Calculated properties

formula  system  theory  remark  E_ads of the molecule (negative = bound) [eV]
bare Mo(110) slab  MoCl5 adsorbed on a full inhibitor layer of pyridine (bound by pyridine → C5H4N* + ½ H2; 4.6 per nm²), in-plane cell area 1.54 nm²  rev-vdW-DF2//r2SCAN+rVV10  not checked against measurements; the adsorbed precursor is ionized, so this holds only at about one per cell  -2.02